Calculated properties

a mean-field microkinetic model on rev-vdW-DF2 (worse than guessing on published processes) gives thermal ALD of W on W(110) from WCl5, then CH3CH2OH (doses: 10 Pa for 2 s then 100 Pa for 10 s, with 5 s purges) (remark: this model missed its lab check; no growth of W; that may be false, as this functional puts deposition too far uphill) a net W growth per cycle (100 °C) of 0.00 atoms/nm² and a net W growth per cycle (300 °C) of 0.00 atoms/nm².